α-cristobalite SiO2(101) with 4.9 single silanols per nm², band of the antisymmetric Si-O stretch of O bonded to two Si (one mode per cell) at the reacting site before the step O-SiMe3* + MoO2Cl2 → O-MoO2Cl* + SiMe3Cl (earlier: SiMe3(NMe2) binds at O-H and loses NMe2 as HNMe2), 1.6 nm² cell / PBEsol (remark: not checked against measurements) / infrared intensity (per cell, field normal to the surface): 350 km/mol